Calculated properties

Calculations on interstitial hydrogen close to the interface of SiO2 with the (001) face of silicon (model 2) (1.4 Å deep in the Si from interface 1, bonds to 2 Si at charge +1 vs. 1 Si at charge -1) with TASK (remark: one site in one model; shallow levels aren't counted; includes a wider rearrangement of the stack) yield a preferred charge state for a Fermi level at the Si valence-band edge of 1 e and a thermodynamically stable charge state for EF at the Si CBM of -1 e.
With HISS, we obtain for interstitial H near the Si3N4/Si(111) interface (5.8 Å deep in the Si from interface 1, bonds to 2 Si at charge +1 vs. 1 Si at charge -1) (remark: one site in one model; shallow levels aren't counted) a preferred charge state for a Fermi level at the Si valence-band edge of 1 e and a thermodynamically stable charge state for EF at the Si CBM of -1 e.